First-principles data

Ag$_2$O$_3$ in Fdd2, -3% (100) biaxial strain | DFT (PBEsol) (remark: without LO-TO splitting) | maximum zone-center phonon frequency (no LO-TO splitting) 605 1/cm
FeAs2 in Pnnm, at 2 GPa | DFT (PBEsol) (remark: without LO-TO splitting) | maximum zone-center phonon frequency (no LO-TO splitting) 350 1/cm
SnHfO$_3$ in R3m | DFT (PBEsol) (remark: without LO-TO splitting) | maximum zone-center phonon frequency (no LO-TO splitting) 597 1/cm
Hf2MoN in Immm | r2SCAN meta-GGA (remark: without LO-TO splitting) | maximum zone-center phonon frequency (no LO-TO splitting) 714 1/cm
LaPdZnGe$_2$ in I$\bar{4}$m2, -2% (110) biaxial strain | DFT (PBEsol) (remark: without LO-TO splitting) | maximum zone-center phonon frequency (no LO-TO splitting) 254 1/cm
CsKPdGe2 in P-6m2 | SOGGA (remark: without LO-TO splitting) | maximum zone-center phonon frequency (no LO-TO splitting) 395 1/cm
FrScSe2 in P63/mmc | DFT (PBEsol) (remark: without LO-TO splitting) | maximum zone-center phonon frequency (no LO-TO splitting) 279 1/cm
VO in P4/nmm, sheared by +1.5% between the [100] and [001] axes | HSEsol (remark: without LO-TO splitting) | maximum zone-center phonon frequency (no LO-TO splitting) 533 1/cm
MgIr$_3$ in Imm2 | HSE06 hybrid DFT (remark: without LO-TO splitting) | maximum zone-center phonon frequency (no LO-TO splitting) 345 1/cm
YAl$_2$ScO$_6$ in P1 | SevenNet-0 (machine-learned potential) (remark: without LO-TO splitting) | maximum zone-center phonon frequency (no LO-TO splitting) 739 1/cm
Ga$_3$AlPAs$_3$ in Amm2, -0.75% (001) biaxial strain | PET-OMAD-S+D3(BJ) (machine-learned potential) (remark: without LO-TO splitting) | maximum zone-center phonon frequency (no LO-TO splitting) 384 1/cm
InCu in P6$_3$/mmc | DFT-LDA (remark: without LO-TO splitting) | maximum zone-center phonon frequency (no LO-TO splitting) 256 1/cm
Ir4PdAuZn6 in I4/mmm, -1% uniaxial strain along [001] | PET-MAD-S 1.6 (machine-learned potential) (remark: without LO-TO splitting) | maximum zone-center phonon frequency (no LO-TO splitting) 231 1/cm
SrIrGe2 in R-3m, +1.5% biaxial strain in the (0001) plane | PET-OMAD-S (machine-learned potential) (remark: without LO-TO splitting) | maximum zone-center phonon frequency (no LO-TO splitting) 183 1/cm
Sc2RuPt in P4/mmm, +2% biaxial strain in the (100) plane | HSE06 hybrid DFT (remark: without LO-TO splitting) | maximum zone-center phonon frequency (no LO-TO splitting) 330 1/cm
MgZnS2 in Pna21 | r2SCAN meta-GGA (remark: without LO-TO splitting) | maximum zone-center phonon frequency (no LO-TO splitting) 363 1/cm
HgGa$_2$SnAs$_4$ in I$\bar{4}$2m | PET-MAD-S 1.6 (machine-learned potential) (remark: without LO-TO splitting) | maximum zone-center phonon frequency (no LO-TO splitting) 241 1/cm
CaInVF6 in P312, -1.5% uniaxial strain along [0001] | DFT (PBEsol) (remark: without LO-TO splitting) | maximum zone-center phonon frequency (no LO-TO splitting) 491 1/cm
Na2RuCl6 in R-3, rhombohedral, in the Na2RuBr6 lattice | r2SCAN+rVV10 (remark: without LO-TO splitting) | maximum zone-center phonon frequency (no LO-TO splitting) 317 1/cm
Ti$_4$NiPd in Cmmm, using the Ti$_4$PdAu cell parameters | r2SCAN meta-GGA (remark: without LO-TO splitting) | maximum zone-center phonon frequency (no LO-TO splitting) 287 1/cm
Cd4SSe2Te in Pmm2 | DFT (PBEsol) (remark: without LO-TO splitting) | maximum zone-center phonon frequency (no LO-TO splitting) 248 1/cm
GeSi$_6$C in R3m, +2.4% [1$\bar{1}$00] uniaxial strain | PET-OMat-S (machine-learned potential) (remark: without LO-TO splitting) | maximum zone-center phonon frequency (no LO-TO splitting) 728 1/cm
YNbO$_4$ in P2/c, +2.4% [100] uniaxial strain | r2SCAN meta-GGA (remark: without LO-TO splitting) | maximum zone-center phonon frequency (no LO-TO splitting) 794 1/cm [lab value: unstrained YNbO4 (M fergusonite (monoclinic), C2/c): highest zone-centre phonon 815 cm⁻¹ (powder, Raman-active modes only, Raman spectroscopy)]
Ti2Rh2Co3Ni in Fmmm, -1.2% uniaxial strain along [001] | r2SCAN meta-GGA (remark: without LO-TO splitting) | maximum zone-center phonon frequency (no LO-TO splitting) 295 1/cm
ScAuO$_2$ in P6$_3$/mmc, +1% (0001) biaxial strain | DFT (PBEsol) (remark: without LO-TO splitting) | maximum zone-center phonon frequency (no LO-TO splitting) 692 1/cm
MgZn$_3$Se$_2$Te$_2$ in P3m1, -1.2% (0001) biaxial strain | vdW-DF2 (remark: without LO-TO splitting) | maximum zone-center phonon frequency (no LO-TO splitting) 279 1/cm
CsRbCaBr$_4$ in I4mm | DFT-LDA (remark: without LO-TO splitting) | maximum zone-center phonon frequency (no LO-TO splitting) 261 1/cm
CsNaMg$_2$As$_2$ in P4mm | PBE0 (remark: without LO-TO splitting) | maximum zone-center phonon frequency (no LO-TO splitting) 304 1/cm
TiPdAl in P63/mmc | EAM (force field) (remark: without LO-TO splitting) | maximum zone-center phonon frequency (no LO-TO splitting) 289 1/cm
CoAg$_5$ in Cmmm | DFT (PBEsol) (remark: not the ground state; without LO-TO splitting) | maximum zone-center phonon frequency (no LO-TO splitting) 191 1/cm
MgCu$_2$SnSeTe$_3$ in Cm | PET-MAD-S 1.6+D3(BJ) (machine-learned potential) (remark: without LO-TO splitting) | maximum zone-center phonon frequency (no LO-TO splitting) 290 1/cm
WTiSiGe$_3$ in Amm2 | PET-OMat-S (machine-learned potential) (remark: without LO-TO splitting) | maximum zone-center phonon frequency (no LO-TO splitting) 276 1/cm